Computed values

With PBE+D3(BJ), we obtain for a sheet of Hf2ZrSe3Te3 in Cm (1 layer) an avg. NN distance rNN of 2.737 Å, a vertical distance between the top and bottom atoms of 3.730 Å, a unit-cell edge length a of 3.817 Å and a b-axis lattice constant of 19.89 Å.

Calculations on the (11-20) surface of rhombohedral PtCuAl4 in R-3m (thickness t = 6.2 Å) with r2SCAN meta-GGA yield an avg. NN distance rNN of 2.459 Å, a z_max − z_min of the slab's atomic positions of 4.079 Å and a shortest nearest-neighbor distance of 2.427 Å.

Calculations on the (010) surface of marcasite iron ditelluride in Pnnm (thickness t = 18.8 Å) with DFT (PBE) (remark: doubtful) yield an avg. NN distance rNN of 2.524 Å, a z_max − z_min of the slab's atomic positions of 17.59 Å and a shortest nearest-neighbor distance of 2.427 Å.

Calculations on the (010) surface of orthorhombic ordered Ta0.5Nb0.5 in Cmmm (thickness t = 4.6 Å) with DFT (PBEsol) yield an avg. NN distance rNN of 2.674 Å, a z_max − z_min of the slab's atomic positions of 2.137 Å and a shortest nearest-neighbor distance of 2.655 Å.

Calculations on the (11-20) surface of rhombohedral ordered CdS0.2Se0.8 in R3m (thickness t = 4.3 Å) with DFT (PBE) yield an avg. NN distance rNN of 2.570 Å, a z_max − z_min of the slab's atomic positions of 2.677 Å and a shortest nearest-neighbor distance of 2.483 Å.

Calculations on the (010) surface of brookite titania in Pbca (thickness t = 4.6 Å) with DFT (PBE) yield an avg. NN distance rNN of 1.828 Å, a z_max − z_min of the slab's atomic positions of 3.966 Å and a shortest nearest-neighbor distance of 1.813 Å.

Calculations on the (11-20) surface of hexagonal barium disilicide in P6/mmm (thickness t = 8.2 Å) with DFT (PBEsol) yield an avg. NN distance rNN of 2.717 Å, a z_max − z_min of the slab's atomic positions of 6.688 Å and a shortest nearest-neighbor distance of 2.360 Å.

Calculations on the (110) surface of cubic Mn3Ga in Fm-3m (4.0 Å film) with DFT (PBEsol) (remark: not the ground state; doubtful) yield an avg. NN distance rNN of 2.318 Å, a z_max − z_min of the slab's atomic positions of 2.889 Å and a shortest nearest-neighbor distance of 2.243 Å.

With DFT (PBEsol), we obtain for the (101) surface of tetragonal Zr2Fe in I4/mcm (thickness t = 6.3 Å) an avg. NN distance rNN of 2.489 Å, a z_max − z_min of the slab's atomic positions of 4.588 Å and a shortest nearest-neighbor distance of 2.449 Å.

Calculations on the (10-10) surface of Zr2AlN in P63/mmc (11.3 Å film) with DFT (PBE) yield an avg. NN distance rNN of 2.396 Å, a z_max − z_min of the slab's atomic positions of 9.795 Å and a shortest nearest-neighbor distance of 2.196 Å.

With DFT (PBE), we obtain for the (010) surface of orthorhombic ordered Ga0.8Al0.2P in Imm2 (thickness t = 9.7 Å) an avg. NN distance rNN of 2.363 Å, a z_max − z_min of the slab's atomic positions of 8.200 Å and a shortest nearest-neighbor distance of 2.342 Å.

Calculations on the (11-20) surface of rhombohedral CaInAlO4 in R3m (thickness t = 6.8 Å) with DFT (PBEsol) yield an avg. NN distance rNN of 1.962 Å, a z_max − z_min of the slab's atomic positions of 5.750 Å and a shortest nearest-neighbor distance of 1.768 Å.

Calculations on an isolated sheet of monoclinic AsP in C2 (1-layer slab) with PBE+D3(BJ) yield an avg. NN distance rNN of 2.305 Å, a vertical distance between the top and bottom atoms of 2.401 Å, a unit-cell edge length a of 4.452 Å and a b-axis lattice constant of 10.56 Å.

With DFT (PBE), we obtain for the (100) surface of monoclinic Mg5CdO6 in C2/m (thickness t = 4.6 Å) an avg. NN distance rNN of 2.035 Å, a z_max − z_min of the slab's atomic positions of 3.343 Å and a shortest nearest-neighbor distance of 2.007 Å.

Calculations on the (010) surface of orthorhombic PtNiSi2 in Pmc21 (thickness t = 17.6 Å) with DFT (PBE) yield an avg. NN distance rNN of 2.338 Å, a z_max − z_min of the slab's atomic positions of 16.26 Å and a shortest nearest-neighbor distance of 2.287 Å.

Calculations on the (001) surface of LiTiO2 in I41/amd (6.3 Å film) with r2SCAN meta-GGA yield an avg. NN distance rNN of 2.005 Å, a z_max − z_min of the slab's atomic positions of 4.304 Å and a shortest nearest-neighbor distance of 1.967 Å.